DFT results

Task: estimate the r²SCAN result for Zn3Co2Mn (Cmmm, orthorhombic) (biaxial ε∥ = +1%, (001) plane).
Answer: net moment 1.0 μB per atom

Q: What does PBEsol+SOC give for ZnPt2Fe (P4/mmm, tetragonal) (biaxial ε∥ = +1.2%, (001) plane)?
A: The net moment is 0.9 μB per atom.